aluminium nitride, defect pair of a substitutional Y impurity at the Al site and a substitutional Si impurity at the Al site (Y_Al–Si_Al), charge state +1 | r²SCAN | mean Bader charge on 2 Al atoms at 3.5 Å from the defect centre: 2.40 e | q_Bader(N) for one atom 3.6 Å from the defect center: -2.27 e | q_Bader(Al) for one atom 4.0 Å from the defect center: 2.40 e | mean Bader charge on 3 Al atoms at 4.1 Å from the defect centre: 2.40 e | q_Bader(Al) for one atom 4.2 Å from the defect center: 2.40 e | q_Bader(Al) for one atom 4.7 Å from the defect center: 2.40 e